Computed values

ZrHfO₄ (Cmmm, No. 65)
functional: MACE-MPA-0 (machine-learned potential)
ΔE relative to P21: 34.40 meV/atom

anatase-type ZrO₂
functional: PBEsol
calculated density: 4.796 g/cm3
mean nearest-neighbor separation: 2.067 angstrom
a: 4.001 angstrom
lattice parameter c: 10.66 angstrom
shortest interatomic distance involving Zr: 2.067 angstrom
expt.: ZrO2 (phase not stated): density 5.68 g/cm³ (powder, 298 K)

TiSiO₄ (P321, No. 150)
functional: PBE
calculated VBM–CBM gap: 3.56 eV

In5ScN6 (Cm)
functional: HSE06
calculated direct gap Eg,dir: 1.297 eV

Ti₄CN₃ (Cmmm, No. 65)
functional: PBE
DOS within ~0.2 eV of EF: 0.358 states/eV per atom

α-GeSe (Pnma, No. 62), (100) plane strained biaxially by -1.6%
functional: rev-vdW-DF2
longest Se–neighbour distance in the first coordination sphere: 2.596 angstrom
(100) out-of-plane strain: 0.578 %

Li2NiHfS4 (P2/m), on the lattice of Li2NiTiS4
functional: PBEsol
mean nearest-neighbor separation: 2.356 angstrom
average nearest-neighbor distance at the 6-coordinate Hf site: 2.495 angstrom

FeRuBi₂O₆ (R3, No. 146), under uniaxial strain of +3.6% in the [0001] direction, other dimensions fixed
functional: PBEsol
mean nearest-neighbor separation: 2.073 angstrom
shortest center-to-vertex distance in the Ru coordination polyhedron: 2.031 angstrom
longest Ru–neighbour distance in the first coordination sphere: 2.036 angstrom